Relaxed structures from a DFT study of Cu on Si's site at the 90° Shockley partial in Si (Fd-3m)

They can include metastable forms and reference structures, such as a clean host or a free molecule. Learned potentials proposed many of the starting structures, and made any amorphous part.

The defect in the dipole's cell (CuSi575, charge +1), relaxed in r2SCAN:
576
Lattice="18.8602 -18.9094 0.0129 21.0645 18.9094 -0.0214 0 0 15.3992" pbc="T T T"
Si 19.638 -16.148 0.03
Si 21.828 -15.347 0.026
Si 15.063 -13 0.025
Si 21.737 -12.989 0.016
Si 17.287 -12.205 0.023
Si 23.923 -12.16 0.011
Si 10.55 -9.867 0.022
Si 17.258 -9.838 0.015
Si 23.897 -9.818 0.003
Si 19.485 -9.053 0.011
Si 19.519 -6.691 0.008
Si 8.259 -5.885 0.015
Si 15.07 -5.895 0.006
Si 21.748 -5.901 0.001
Si 34.779 -3.607 0.012
Si 8.184 -3.511 0.003
Si 15.17 -3.528 0.003
Si 21.858 -3.542 0
Si 3.677 -2.759 0.028
Si 17.444 -2.754 0.001
Si 30.552 -2.773 0
Si 17.748 -0.404 0.009
Si 36.629 -0.422 0.038
Si 1.076 0.398 0.047
Si 34.364 0.355 0.016
Si 20.265 2.748 0.002
Si 33.997 2.712 0.036
Si 7.339 2.792 0.003
Si 13.746 2.897 0.013
Si 22.516 3.542 0.002
Si 36.216 3.543 0.018
Si 15.955 3.609 0.003
Si 29.372 5.81 0.032
Si 16.015 5.946 0.004
Si 22.62 5.9 0.002
Si 31.611 6.639 0.012
Si 18.226 6.713 0
Si 24.865 6.673 0.007
Si 24.894 9.041 0.006
Si 18.246 9.059 0.004
Si 13.842 9.834 0.017
Si 20.455 9.849 0
Si 27.13 9.822 0.019
Si 13.814 12.175 0.042
Si 20.419 12.205 0.002
Si 27.104 12.2 0.006
Si 16.005 12.961 0.003
Si 22.629 12.993 0.001
Si 22.532 15.352 0.004
Si 18.086 16.135 0.013
Si 3.344 -0.399 0.091
Si 7.629 0.428 0.077
Si 29.347 3.401 0.063
Si 13.351 0.615 0.26
Cu 31.249 -0.607 0.631
Si 11.136 0.618 1.254
Si 11.72 -3.424 1.807
Si 27.815 -0.476 1.843
Si 23.346 0.386 1.849
Si 10.578 2.87 1.758
Si 18.421 -12.985 1.945
Si 25.024 -12.956 1.922
Si 20.63 -12.196 1.939
Si 13.897 -9.853 1.937
Si 20.597 -9.839 1.932
Si 27.187 -9.811 1.898
Si 16.136 -9.056 1.943
Si 29.405 -9.083 1.915
Si 9.432 -9.044 1.949
Si 22.807 -9.04 1.93
Si 29.394 -6.756 1.913
Si 16.169 -6.681 1.941
Si 22.838 -6.689 1.924
Si 9.435 -6.638 1.934
Si 18.416 -5.903 1.934
Si 25.057 -5.909 1.912
Si 11.687 -5.824 1.872
Si 25.156 -3.558 1.908
Si 18.522 -3.54 1.935
Si 27.385 -2.803 1.928
Si 14.058 -2.699 1.907
Si 20.775 -2.749 1.921
Si 33.269 -0.546 1.918
Si 21.066 -0.4 1.905
Si 37.697 0.409 1.939
Si 23.63 2.736 1.913
Si 4.075 2.762 1.94
Si 16.969 2.759 1.931
Si 19.196 3.548 1.928
Si 25.925 3.482 1.911
Si 6.227 3.61 1.907
Si 12.712 3.732 1.917
Si 32.733 5.824 1.94
Si 19.298 5.903 1.925
Si 25.993 5.859 1.92
Si 12.734 6.041 1.924
Si 14.947 6.746 1.928
Si 21.523 6.696 1.925
Si 8.343 6.773 1.858
Si 28.27 9.021 1.941
Si 14.949 9.077 1.936
Si 21.556 9.056 1.927
Si 23.781 9.843 1.927
Si 17.15 9.853 1.927
Si 17.112 12.196 1.929
Si 23.755 12.208 1.928
Si 19.306 12.989 1.928
Si 25.979 13.005 1.931
Si 19.205 15.339 1.928
Si 21.392 16.144 1.926
Si 21.072 18.502 1.938
Si 16.32 -16.14 1.958
Si 18.523 -15.342 1.955
Si 13.906 -12.242 1.951
Si 31.562 -5.928 1.964
Si 31.519 -3.552 2.011
Si 4.832 -3.537 1.955
Si 33.724 -2.84 1.967
Si 7.055 -2.707 1.961
Si 14.532 -0.371 2.006
Si 4.475 0.414 2.01
Si 16.751 0.404 1.955
Si 30.46 2.627 2.03
Si 32.764 3.419 1.959
Si 28.255 6.618 1.963
Si 6.789 -0.34 2.111
Si 30.078 0.275 2.421
Si 11.233 -0.34 3.463
Si 26.623 0.348 3.719
Si 9.468 3.685 3.694
Si 26.09 -9.067 3.832
Si 26.094 -6.739 3.84
Si 12.793 -6.628 3.829
Si 28.31 -6.037 3.845
Si 21.751 -5.9 3.847
Si 21.86 -3.545 3.838
Si 24.092 -2.758 3.828
Si 10.658 -2.648 3.755
Si 24.369 -0.41 3.783
Si 36.61 -0.411 3.834
Si 34.326 0.386 3.799
Si 20.277 2.749 3.848
Si 13.686 2.785 3.823
Si 22.529 3.538 3.836
Si 22.631 5.902 3.843
Si 9.449 6.011 3.76
Si 18.208 6.691 3.847
Si 24.879 6.678 3.841
Si 11.642 6.778 3.844
Si 18.236 9.041 3.846
Si 11.635 9.101 3.846
Si 24.912 9.055 3.846
Si 13.841 9.853 3.849
Si 22.516 15.341 3.849
Si 19.645 -16.144 3.88
Si 21.832 -15.341 3.876
Si 15.074 -12.995 3.872
Si 21.733 -12.99 3.865
Si 17.296 -12.203 3.87
Si 23.926 -12.193 3.856
Si 10.549 -9.865 3.872
Si 17.267 -9.84 3.863
Si 23.89 -9.849 3.851
Si 19.492 -9.054 3.858
Si 12.778 -9.027 3.854
Si 19.526 -6.694 3.853
Si 15.055 -5.867 3.864
Si 8.322 -5.805 3.868
Si 28.336 -3.731 3.85
Si 34.806 -3.606 3.895
Si 15.129 -3.489 3.868
Si 8.309 -3.389 3.858
Si 3.653 -2.767 3.871
Si 17.424 -2.739 3.861
Si 3.329 -0.407 3.879
Si 17.73 -0.39 3.914
Si 1.094 0.405 3.861
Si 13.432 0.427 3.898
Si 20.005 0.397 3.859
Si 27.015 2.685 3.862
Si 34.007 2.74 3.868
Si 7.294 2.894 3.858
Si 15.902 3.558 3.851
Si 36.228 3.552 3.86
Si 29.37 5.806 3.911
Si 15.992 5.911 3.85
Si 31.613 6.641 3.869
Si 20.445 9.838 3.851
Si 27.151 9.855 3.857
Si 13.819 12.191 3.865
Si 20.412 12.194 3.851
Si 27.147 12.249 3.851
Si 16.014 12.964 3.861
Si 22.619 12.984 3.85
Si 18.102 16.148 3.85
Si 30.461 -2.847 4.013
Si 29.35 3.393 3.973
Si 7.699 0.603 4.127
Si 29.934 -0.613 4.628
Si 9.905 0.607 5.126
Si 27.702 -0.612 5.539
Si 10.445 2.852 5.627
Si 11.709 -3.432 5.741
Si 23.342 0.398 5.732
Si 12.659 3.586 5.749
Si 8.355 6.748 5.71
Si 16.308 -16.147 5.81
Si 18.514 -15.351 5.807
Si 18.416 -12.993 5.798
Si 25.021 -12.945 5.795
Si 13.945 -12.199 5.796
Si 20.624 -12.205 5.792
Si 13.917 -9.824 5.778
Si 20.588 -9.849 5.786
Si 27.193 -9.829 5.753
Si 22.796 -9.058 5.776
Si 29.399 -9.065 5.785
Si 9.429 -9.046 5.797
Si 16.153 -9.043 5.785
Si 16.182 -6.676 5.778
Si 22.817 -6.711 5.774
Si 29.399 -6.744 5.789
Si 9.433 -6.645 5.791
Si 31.601 -5.995 5.824
Si 18.428 -5.901 5.776
Si 25.028 -5.942 5.765
Si 11.68 -5.83 5.767
Si 4.816 -3.554 5.787
Si 25.091 -3.607 5.764
Si 18.537 -3.542 5.771
Si 27.3 -2.895 5.754
Si 33.712 -2.789 5.804
Si 7.025 -2.709 5.775
Si 14.018 -2.693 5.816
Si 20.79 -2.748 5.764
Si 21.09 -0.401 5.766
Si 33.449 -0.425 5.785
Si 4.311 0.407 5.832
Si 16.594 0.41 5.838
Si 37.716 0.404 5.754
Si 23.612 2.749 5.767
Si 4.077 2.772 5.789
Si 16.956 2.753 5.777
Si 19.192 3.54 5.769
Si 25.887 3.516 5.765
Si 32.864 3.523 5.816
Si 6.234 3.629 5.802
Si 12.702 5.932 5.753
Si 19.296 5.899 5.771
Si 25.978 5.884 5.773
Si 32.788 5.893 5.792
Si 14.911 6.71 5.768
Si 21.525 6.687 5.769
Si 28.234 6.652 5.805
Si 21.556 9.047 5.772
Si 28.261 9.042 5.786
Si 14.929 9.055 5.773
Si 17.142 9.819 5.771
Si 23.781 9.831 5.772
Si 17.117 12.16 5.771
Si 23.75 12.197 5.772
Si 19.304 12.987 5.774
Si 25.972 12.99 5.775
Si 19.212 15.343 5.776
Si 21.402 16.145 5.776
Si 21.113 18.51 5.77
Si 31.586 -3.674 5.873
Si 6.522 -0.374 5.888
Si 14.27 -0.332 5.943
Si 30.646 2.681 5.905
Si 31.275 0.386 6.226
Si 9.809 -0.373 7.314
Si 26.755 0.338 7.526
Si 10.406 -2.681 7.6
Si 24.444 -0.41 7.627
Si 9.463 3.673 7.586
Si 9.44 5.996 7.637
Si 19.642 -16.149 7.733
Si 21.829 -15.347 7.727
Si 15.073 -12.992 7.727
Si 21.737 -12.99 7.717
Si 17.294 -12.199 7.724
Si 23.922 -12.162 7.711
Si 10.549 -9.861 7.725
Si 17.262 -9.834 7.716
Si 23.896 -9.82 7.704
Si 12.785 -9.049 7.704
Si 19.487 -9.05 7.711
Si 26.104 -9.041 7.677
Si 12.815 -6.663 7.678
Si 19.518 -6.689 7.707
Si 26.125 -6.701 7.688
Si 8.258 -5.884 7.715
Si 15.071 -5.893 7.705
Si 21.745 -5.9 7.699
Si 28.337 -5.936 7.707
Si 28.384 -3.591 7.712
Si 34.815 -3.637 7.697
Si 8.182 -3.51 7.704
Si 15.17 -3.526 7.701
Si 21.85 -3.542 7.697
Si 3.677 -2.76 7.728
Si 17.445 -2.752 7.696
Si 24.084 -2.752 7.684
Si 17.751 -0.403 7.701
Si 36.732 -0.412 7.703
Si 19.995 0.399 7.675
Si 34.527 0.374 7.675
Si 20.265 2.749 7.696
Si 27.023 2.695 7.663
Si 34.021 2.71 7.741
Si 7.337 2.789 7.703
Si 13.746 2.897 7.711
Si 29.33 3.436 7.75
Si 22.516 3.541 7.693
Si 15.954 3.612 7.698
Si 36.229 3.553 7.725
Si 29.363 5.831 7.725
Si 22.62 5.9 7.698
Si 16.013 5.951 7.696
Si 31.609 6.648 7.712
Si 11.645 6.737 7.675
Si 18.227 6.711 7.697
Si 24.865 6.672 7.7
Si 24.893 9.04 7.702
Si 11.643 9.059 7.679
Si 18.247 9.056 7.699
Si 13.849 9.821 7.709
Si 20.456 9.847 7.697
Si 27.13 9.819 7.716
Si 13.831 12.151 7.734
Si 20.421 12.203 7.699
Si 27.103 12.199 7.706
Si 16.023 12.938 7.69
Si 22.63 12.991 7.7
Si 22.533 15.35 7.702
Si 18.109 16.134 7.703
Si 30.596 -2.853 7.826
Si 3.347 -0.401 7.795
Si 1.083 0.398 7.756
Si 7.623 0.426 7.779
Si 13.353 0.614 7.959
Si 31.153 -0.622 8.373
Si 11.138 0.616 8.953
Si 33.335 -0.616 9.418
Si 11.72 -3.423 9.508
Si 10.579 2.867 9.458
Si 18.42 -12.989 9.647
Si 25.021 -12.962 9.622
Si 13.895 -12.255 9.649
Si 20.627 -12.199 9.64
Si 13.891 -9.862 9.636
Si 20.594 -9.843 9.633
Si 27.183 -9.825 9.598
Si 16.131 -9.062 9.642
Si 29.401 -9.105 9.612
Si 22.802 -9.044 9.629
Si 29.397 -6.787 9.613
Si 16.165 -6.685 9.641
Si 22.828 -6.694 9.623
Si 9.434 -6.637 9.636
Si 18.412 -5.906 9.633
Si 25.043 -5.913 9.611
Si 11.687 -5.823 9.573
Si 25.131 -3.562 9.61
Si 18.516 -3.541 9.633
Si 33.75 -2.906 9.637
Si 27.346 -2.791 9.63
Si 14.06 -2.698 9.606
Si 20.766 -2.75 9.618
Si 21.045 -0.399 9.604
Si 27.593 -0.433 9.555
Si 23.311 0.392 9.55
Si 23.618 2.74 9.611
Si 4.072 2.758 9.642
Si 16.971 2.762 9.629
Si 32.73 3.384 9.648
Si 19.199 3.547 9.627
Si 25.908 3.491 9.607
Si 6.224 3.605 9.608
Si 12.714 3.729 9.617
Si 32.719 5.799 9.633
Si 19.298 5.903 9.625
Si 25.986 5.866 9.619
Si 12.736 6.036 9.623
Si 14.95 6.739 9.627
Si 21.524 6.695 9.625
Si 8.339 6.762 9.557
Si 28.267 9.024 9.644
Si 14.955 9.066 9.632
Si 21.554 9.055 9.627
Si 17.155 9.844 9.625
Si 23.781 9.84 9.628
Si 17.121 12.185 9.626
Si 23.753 12.207 9.63
Si 19.311 12.986 9.627
Si 25.977 13.003 9.632
Si 19.212 15.336 9.626
Si 21.396 16.142 9.628
Si 16.322 -16.147 9.663
Si 18.523 -15.345 9.658
Si 9.43 -9.043 9.651
Si 31.592 -6.03 9.692
Si 31.58 -3.712 9.74
Si 4.829 -3.538 9.658
Si 7.053 -2.708 9.663
Si 14.538 -0.37 9.705
Si 4.467 0.411 9.719
Si 16.759 0.406 9.653
Si 37.704 0.403 9.656
Si 30.379 2.649 9.732
Si 28.249 6.621 9.665
Si 21.075 18.499 9.652
Si 6.783 -0.342 9.816
Si 29.784 0.346 9.962
Si 11.237 -0.34 11.162
Si 34.229 0.327 11.437
Si 26.501 0.37 11.448
Si 9.468 3.68 11.393
Si 23.884 -9.855 11.55
Si 26.083 -9.077 11.528
Si 26.082 -6.75 11.534
Si 12.791 -6.633 11.528
Si 28.297 -6.054 11.528
Si 21.74 -5.906 11.547
Si 28.318 -3.748 11.53
Si 21.84 -3.551 11.539
Si 24.064 -2.76 11.527
Si 10.659 -2.647 11.456
Si 24.289 -0.407 11.508
Si 36.545 -0.424 11.521
Si 33.976 2.692 11.549
Si 13.689 2.785 11.524
Si 22.529 3.538 11.543
Si 22.63 5.902 11.546
Si 9.449 6.006 11.459
Si 24.878 6.678 11.546
Si 11.642 6.768 11.544
Si 11.638 9.088 11.544
Si 24.91 9.055 11.549
Si 18.107 16.144 11.55
Si 19.641 -16.148 11.584
Si 21.828 -15.345 11.578
Si 15.058 -13.016 11.569
Si 21.729 -12.995 11.565
Si 17.283 -12.216 11.569
Si 23.922 -12.198 11.556
Si 10.545 -9.876 11.571
Si 17.258 -9.851 11.562
Si 19.483 -9.062 11.557
Si 12.773 -9.035 11.553
Si 19.516 -6.702 11.552
Si 15.053 -5.87 11.564
Si 8.321 -5.805 11.569
Si 34.821 -3.624 11.581
Si 15.129 -3.491 11.568
Si 8.309 -3.389 11.559
Si 3.649 -2.769 11.576
Si 17.423 -2.74 11.562
Si 3.317 -0.409 11.592
Si 17.732 -0.389 11.618
Si 1.075 0.399 11.583
Si 13.437 0.427 11.598
Si 20.007 0.397 11.57
Si 20.277 2.749 11.551
Si 26.977 2.696 11.566
Si 7.294 2.891 11.558
Si 36.201 3.527 11.553
Si 15.905 3.557 11.552
Si 29.355 5.806 11.622
Si 15.994 5.91 11.553
Si 31.602 6.625 11.565
Si 18.209 6.692 11.551
Si 18.235 9.043 11.552
Si 13.855 9.81 11.565
Si 20.445 9.838 11.553
Si 27.151 9.852 11.561
Si 13.843 12.133 11.584
Si 20.409 12.194 11.555
Si 27.146 12.247 11.553
Si 16.022 12.947 11.56
Si 22.617 12.983 11.554
Si 22.512 15.341 11.555
Si 30.457 -2.902 11.651
Si 29.31 3.399 11.685
Si 7.702 0.601 11.828
Si 29.879 -0.654 12.114
Si 9.908 0.607 12.825
Si 27.693 -0.621 13.177
Si 10.447 2.852 13.327
Si 27.189 -9.83 13.449
Si 11.71 -3.433 13.44
Si 27.275 -2.9 13.422
Si 8.355 6.745 13.408
Si 16.289 -16.158 13.505
Si 18.5 -15.361 13.505
Si 18.406 -13.001 13.497
Si 25.02 -12.945 13.494
Si 13.922 -12.229 13.493
Si 20.617 -12.211 13.491
Si 20.582 -9.855 13.485
Si 13.904 -9.845 13.476
Si 9.429 -9.051 13.496
Si 16.142 -9.056 13.484
Si 22.79 -9.063 13.474
Si 29.397 -9.074 13.478
Si 16.176 -6.685 13.478
Si 22.809 -6.718 13.472
Si 29.391 -6.75 13.473
Si 9.433 -6.648 13.49
Si 31.597 -6.021 13.514
Si 18.422 -5.907 13.478
Si 25.018 -5.947 13.457
Si 11.68 -5.832 13.466
Si 31.569 -3.692 13.531
Si 4.816 -3.554 13.488
Si 25.072 -3.613 13.454
Si 18.533 -3.547 13.475
Si 20.785 -2.751 13.472
Si 33.702 -2.815 13.48
Si 7.026 -2.709 13.476
Si 14.019 -2.694 13.516
Si 33.36 -0.47 13.467
Si 21.083 -0.403 13.489
Si 4.316 0.407 13.533
Si 16.595 0.41 13.542
Si 23.331 0.398 13.474
Si 37.63 0.385 13.467
Si 23.608 2.748 13.478
Si 4.077 2.772 13.489
Si 16.957 2.753 13.48
Si 19.193 3.54 13.473
Si 25.884 3.516 13.483
Si 32.823 3.455 13.502
Si 6.235 3.629 13.502
Si 12.66 3.586 13.451
Si 32.759 5.847 13.486
Si 12.703 5.932 13.456
Si 19.296 5.899 13.474
Si 25.977 5.883 13.482
Si 28.233 6.649 13.518
Si 14.915 6.7 13.479
Si 21.525 6.687 13.472
Si 14.934 9.042 13.492
Si 21.555 9.048 13.475
Si 28.26 9.039 13.493
Si 17.14 9.825 13.48
Si 23.781 9.831 13.475
Si 17.111 12.169 13.484
Si 23.75 12.196 13.474
Si 19.299 12.99 13.48
Si 25.971 12.99 13.476
Si 19.202 15.347 13.483
Si 21.392 16.146 13.484
Si 21.06 18.505 13.484
Si 6.525 -0.374 13.589
Si 14.271 -0.332 13.645
Si 30.589 2.592 13.603
Si 31.131 0.214 13.822
Si 9.813 -0.372 15.011
Si 26.857 0.309 15.238
Si 10.408 -2.681 15.298
Si 24.503 -0.417 15.339
Si 9.464 3.677 15.286
Si 9.44 6.001 15.337
Si 12.785 -9.053 15.403
Si 26.106 -9.038 15.374
Si 12.814 -6.666 15.377
Si 26.122 -6.696 15.38
Si 28.339 -5.94 15.39
Si 28.377 -3.586 15.372
Si 24.096 -2.753 15.387
Si 19.99 0.398 15.389
Si 27.041 2.676 15.37
Si 11.644 6.743 15.376
Si 11.639 9.068 15.38
